Simulation summary

Crystal & Symmetry & System & Theory & Result \\
\hline
orthorhombic ordered AgNa₀.₅Li₀.₅ZnSe₂ & C222, No. 21 & fixed K₂NaLiZn₂Se₄ cell & HSE & mean distance to the nearest neighbour 2.489 Å; mean distance from the Ag site to its 20 nearest neighbours 4.037 Å \\
orthorhombic SrSiN₂ & Cmce, No. 64 & fixed BaSiN₂ cell & HSE & mean distance to the nearest neighbour 2.001 Å; mean distance from the Sr site to its 6 nearest neighbours 2.858 Å \\
half-Heusler MgCuSb & - & fixed MgRhSb cell & r²SCAN & mean distance to the nearest neighbour 2.685 Å; mean distance from the Cu site to its 8 nearest neighbours 2.685 Å \\
tetragonal InSi₅ & P4/mmm, No. 123 & fixed InAl₅ cell & r²SCAN & mean distance to the nearest neighbour 2.700 Å; mean distance from the Si site to its 12 nearest neighbours 2.860 Å \\
WOBr3 & C2/m & +2% uniaxial strain along [100], other dimensions held & r2SCAN+rVV10 & mean distance to the nearest neighbour 2.246 Å; shortest distance from Br to its first shell of neighbours 2.419 Å; longest distance from Br to its first shell of neighbours 2.642 Å \\
tetragonal CuAl & P4₂/mmc, No. 131 & fixed AgAl cell & r²SCAN & mean distance to the nearest neighbour 2.763 Å; mean distance from the Cu site to its 12 nearest neighbours 2.841 Å \\
NaLa2CsTe4 & P2/m & on the lattice of NaLa2TlTe4 & HSE & mean distance to the nearest neighbour 3.241 Å; mean distance from the Cs site to its 6 nearest neighbours 3.510 Å \\
NbCuZn & Cmcm & on the lattice of NbIrZn & GGA-PBEsol & mean distance to the nearest neighbour 2.604 Å; mean distance from the Cu site to its 9 nearest neighbours 2.655 Å \\